DFT results

MACE-MPA-0 (machine-learned potential) run on Ba4Cu8Te5Se3 (space group Pm) finished: shear modulus (Hill average) = 20.01 GPa, Young's modulus (Hill average) = 52.86 GPa, highest zone-centre vibration of the computed cell = 170.4 cm⁻¹, energy of mixing from BaCu2Te2 and BaCu2Se2 in the Pnma structure = 1.811 meV/atom, Poisson's ratio (Hill average) = 0.321, longitudinal speed of sound in a polycrystal = 3.442 km/s
r²SCAN run on tetragonal SrCa2Ga(1 1 0) (space group P4/mmm, No. 123), slab thickness = 10.6 Å finished: density of states within about 0.2 eV of the Fermi level = 0.874 states/eV per atom
LDA run on Cd5HgS3Se3 (space group P3m1), neutral S vacancy (site 3 of 3), 36-atom cell finished: calculated widest gap near the Fermi level = 0.439 eV, calculated gap between filled and empty levels = 0.439 eV
r²SCAN run on Sc6InAl5 (space group C2/m), Si substituting for Al (site 3 of 3), 1 in 10 finished: lattice constant a = 8.329 Å, lattice constant b = 14.43 Å, lattice constant c = 4.808 Å, mean distance from the doped site to its 8 nearest neighbours = 2.848 Å, change in volume per atom = -0.374 %
HISS run on Pt2AgSe4 (space group I41/amd), Ir substituting for Pt, 1 in 8 finished: density of states within about 0.4 eV of the Fermi level = 0.372 states/eV per atom
LDA run on AgNCO (space group P21/m), Ge substituting for N, 1 in 8 (remark: doubtful: it includes the strain energy of another functional's geometry) finished: substitution energy = 2.8 eV
HSE06 run on monoclinic InAl3P3Sb (space group Pm, No. 6) finished: volume = 24 Å³/atom
r²SCAN run on rhombohedral TiNbC (space group R3m, No. 160), neutral V_Ti (site 2 of 2), 24 atoms/cell finished: density of states within about 0.4 eV of the Fermi level = 0.587 states/eV per atom
PBEsol run on tetragonal Ti2NbZn3(1 1 0) (space group P4/mmm, No. 123), slab thickness = 6.0 Å finished: surface energy = 2.1 J/m2
HSE06 run on monoclinic LuYO4(0 1 0) (space group Cm, No. 8), slab thickness = 3.6 Å finished: calculated smallest direct gap = 4.104 eV
SevenNet-l3i5 (machine-learned potential) run on MgSnGe2O6 (space group R3), Bi substituting for Ge (site 2 of 2), 1 in 8 finished: substitution energy = 2.6 eV
HSE06 run on tetragonal Ru2AlSi (space group P4/mmm, No. 123) finished: density of states within about 0.2 eV of the Fermi level = 0.243 states/eV per atom, mean Fermi velocity = 8.622 10⁵ m/s
PBEsol run on CsKNa2Te2 (space group P-3m1), (10-10) surface, 4.6 Å film finished: surface energy = 0.4 J/m2
r²SCAN run on orthorhombic VFe2Sn3 (space group Cmmm, No. 65) finished: net magnetic moment = 1.0 μB/atom
BEEF-vdW run on monoclinic Ag6Al (space group C2/m, No. 12), Pt_Ag (next to 11 Ag and 1 Al), 1/24 substitution finished: density of states within about 0.4 eV of the Fermi level = 0.284 states/eV per atom
r²SCAN run on monoclinic CoNi4Si10 (space group C2/m, No. 12), neutral Co_Si (site 3 of 5), 45 atoms/cell finished: density of states within about 0.4 eV of the Fermi level = 0.230 states/eV per atom, spin polarisation near the Fermi level = -6.91 %, net spin moment of the cell = 2.147 μB, largest spin moment on one atom = 1.736 μB
PBEsol run on Zr3MnAl3Si2 (space group P-62m), (10-10) surface, 17.0 Å film finished: work function = 3.7 eV
r²SCAN run on Pb4Cd3S5Te2 (space group Cm) finished: lattice constant a = 18.35 Å, lattice constant b = 4.199 Å, lattice constant c = 10.24 Å, β of the conventional cell = 111.9 °
BEEF-vdW run on tetragonal Ti2Bi(1 0 0) (space group I4/mmm, No. 139), slab thickness = 4.1 Å (remark: doubtful: the cells may differ in a second way, such as a distortion that only some of them made, so their differences needn't come from the stated change) finished: work function = 4.0 eV
HSE06 run on monoclinic Sr10Si10O (space group C2/m, No. 12), neutral V_Si (6-fold site), 42 atoms/cell finished: density of states within about 0.4 eV of the Fermi level = 0.227 states/eV per atom
HSE06 run on Zn4Se2TeS (space group Pm) finished: volume = 24 Å³/atom
PET-OMat-S+D3(BJ) (machine-learned potential) run on monoclinic BeHg5Te6 (space group Cm, No. 8), Ga_Hg (site 1 of 3), 1/15 substitution finished: substitution energy = -0.3 eV
rMS-RPBEl run on cubic MgYNiCu (space group F-43m, No. 216), neutral Mg_Cu, 32 atoms/cell finished: density of states within about 0.4 eV of the Fermi level = 0.673 states/eV per atom
PBEsol run on monoclinic CsAgTeS3 (space group P21/c, No. 14), Sb_S (site 3 of 3), 1/12 substitution (remark: doubtful) finished: substitution energy = 1.8 eV